DFT results

EuIr2Si2 [I4/mmm] by r²SCAN -> spin moment of Eu 6.68 μB
rock-salt EuS [Fm-3m] by rev-vdW-DF2 -> spin moment of Eu 6.69 μB
EuIn2As2 [P63/mmc] by BLYP -> spin moment of Eu 6.82 μB
europic fluoride [Pnma] by rVV10 -> spin moment of Eu 5.90 μB
Eu3In2P4 [Pnnm] by PBE+D3 -> spin moment of Eu 6.72 μB
europium(III) tungstate [C2/c] by revPBE+D3 (remark: D3 may have made this false) -> spin moment of Eu 6.00 μB
EuCdGeSe4 [Ama2] by rev-vdW-DF2 -> spin moment of Eu 6.75 μB
K2EuGeSe5 [P2_1/c] by r²SCANh -> spin moment of Eu 6.91 μB